DFT results

Compound  Space group  Case  Functional  Remark  Result
CoSn4  P4/nbm  (100) surface, 6.2 Å film  DFT-LDA  -  electronic DOS in a window of about ±0.2 eV centered on the Fermi energy 0.576 states/eV per atom; spin polarisation of the electronic states near the Fermi level -26.04 %; largest local spin magnetic moment μ_spin 0.416 Bohr magnetons
CoPd4Al5  No. 123  -  r²SCAN  -  electronic DOS in a window of about ±0.2 eV centered on the Fermi energy 0.286 states/eV per atom; spin polarisation of the electronic states near the Fermi level 4.76 %; largest local spin magnetic moment μ_spin 1.001 Bohr magnetons
Y3PS2(11-20) surface  No. 164  7.8 Å film  GGA-PBEsol  -  electronic DOS in a window of about ±0.2 eV centered on the Fermi energy 0.482 states/eV per atom
HfTi3C2As2  P3m1  (11-20) surface, 8.0 Å film  TM  -  electronic DOS in a window of about ±0.2 eV centered on the Fermi energy 0.401 states/eV per atom
Sr2GaSbP  No. 11  -  r²SCAN  -  electronic DOS in a window of about ±0.2 eV centered on the Fermi energy 0.379 states/eV per atom
AlCu(010) surface  No. 11  8.0 Å film  GGA-PBEsol  -  electronic DOS in a window of about ±0.2 eV centered on the Fermi energy 0.327 states/eV per atom
AgZn2Ga(110) surface  No. 123  9.6 Å film  r²SCAN  doubtful  electronic DOS in a window of about ±0.2 eV centered on the Fermi energy 0.204 states/eV per atom
CaPdPtGe2  I-4m2  -  r2SCAN+SOC  -  electronic DOS in a window of about ±0.2 eV centered on the Fermi energy 0.489 states/eV per atom
Sr4Cu2Al3  C2/m  (110) surface, 7.8 Å film  GGA-PBEsol  -  electronic DOS in a window of about ±0.2 eV centered on the Fermi energy 0.807 states/eV per atom
Ti4CuBi2(101) surface  No. 140  4.4 Å film  DFT-LDA  -  electronic DOS in a window of about ±0.2 eV centered on the Fermi energy 1.602 states/eV per atom
LaIrRhSnP(100) surface  No. 129  4.1 Å film  GGA-PBEsol  -  electronic DOS in a window of about ±0.2 eV centered on the Fermi energy 0.644 states/eV per atom
SnPtGe(110) surface  No. 216  4.4 Å film  GGA-PBEsol  -  electronic DOS in a window of about ±0.2 eV centered on the Fermi energy 0.500 states/eV per atom
Cr3N2  -  thin (0001)-oriented layer, about 7 Å thick, with C for the outermost N  BLYP  -  electronic DOS in a window of about ±0.2 eV centered on the Fermi energy 1.044 states/eV per atom
Y3PTe2  P-3m1  (10-10) surface, 10.7 Å film  SCAN+rVV10  -  electronic DOS in a window of about ±0.2 eV centered on the Fermi energy 0.523 states/eV per atom
Sc3Pd2In3(10-10) surface  No. 189  12.8 Å film  r2SCAN+rVV10+SOC  -  electronic DOS in a window of about ±0.2 eV centered on the Fermi energy 0.722 states/eV per atom
LaTi2Ga4  I4/mmm  -  GGA-PBEsol  -  electronic DOS in a window of about ±0.2 eV centered on the Fermi energy 0.869 states/eV per atom
Co2ZnSi(110) surface  No. 225  3.9 Å film  r²SCAN  -  electronic DOS in a window of about ±0.2 eV centered on the Fermi energy 1.124 states/eV per atom
ScRuPtSn  No. 119  -  GGA-PBEsol  -  electronic DOS in a window of about ±0.2 eV centered on the Fermi energy 0.266 states/eV per atom; average band velocity magnitude at EF 7.359 10⁵ m/s; modulus of rigidity (Hill average) 84.37 GPa; E_VRH 219.1 GPa; elastic constant C11 267.6 GPa; elastic constant C12 134.7 GPa
Mg2Rh  -  thin (110)-oriented layer, about 11 Å thick, with Ti for the outermost Mg  r²SCAN  -  electronic DOS in a window of about ±0.2 eV centered on the Fermi energy 0.715 states/eV per atom
Mg6Ir2Rh  -  thin (0001)-oriented layer, about 8 Å thick (on the ordered crystal's own axes), with Hg for the outermost Mg  DFT-LDA  -  electronic DOS in a window of about ±0.2 eV centered on the Fermi energy 0.453 states/eV per atom
Sr2Zn3(110) surface  No. 64  9.9 Å film  sX-LDA  -  electronic DOS in a window of about ±0.2 eV centered on the Fermi energy 0.628 states/eV per atom
CrMnRuSb(110) surface  No. 216  6.5 Å film  r²SCAN  -  electronic DOS in a window of about ±0.2 eV centered on the Fermi energy 0.570 states/eV per atom; spin polarisation of the electronic states near the Fermi level 60.80 %; largest local spin magnetic moment μ_spin 4.096 Bohr magnetons
V2AuS4(100) surface  No. 44  7.8 Å film  r2SCAN+rVV10  -  electronic DOS in a window of about ±0.2 eV centered on the Fermi energy 0.478 states/eV per atom
SnAs  No. 160  -  rVV10  -  electronic DOS in a window of about ±0.2 eV centered on the Fermi energy 0.097 states/eV per atom